Simulation summary

According to HSE06, Be on B's site next to a vacancy of N in h-BN (space group P63/mmc) (at the measured lattice, charge +1, spin 1/2, about Cs symmetry, nucleus: B with 3 N at 1.43 to 1.48 Å, 2.38 Å from the atom with the most spin, mean of 2 alike) (remark: this charge is never the stable one) has a quadrupole coupling eQVzz/h of ¹¹B of 3.58 MHz, a field-gradient asymmetry η of 0.30, a net spin on the atom (in its Voronoi cell) of 0.010 electrons, a net s spin on the atom (in its PAW sphere) of 0.002 electrons and a net p spin on the atom (in its PAW sphere) of 0.008 electrons.